DFT results

Q: What does r2SCAN+rVV10 give for the reaction O-Si(nPr)(OMe)2* + H2O → O-Si(nPr)(OH)(OMe)* + MeOH (co-reactant's ligand exchange; following O-H* + Si(nPr)(OMe)3 → O-Si(nPr)(OMe)2* + MeOH; the grafted Si is bonded to one O of the surface) on amorphous SiO2 with 4.1 OH per nm² (1.45 nm² cell) (remark: one patch of a glass that a learned potential made)?
A: The lower limit of the transition-state imaginary frequency is 375 1/cm.